At the r2SCAN+rVV10 on r2SCAN geometries level, cleavage through a sheet of Li on Mo sites in the (100) plane of Mo (Im-3m) (2.52 Li per nm² or 1 per 4 primitive cells of the plane, neutral cell, cut between atomic planes 1.58 Å apart) (remark: not checked against measurements; r2SCAN probably overstates the clean faces' magnetism) shows a change in unrelaxed cleavage energy per Li atom with respect to the pristine crystal of -2.91 eV, a critical stress σc for rigid cleavage, estimated at the r²SCAN peak-stress opening of 39.4 GPa and a relative change in cohesive strength vs. the pure crystal (estimated at the r2SCAN peak-stress separation) of -11.7 %.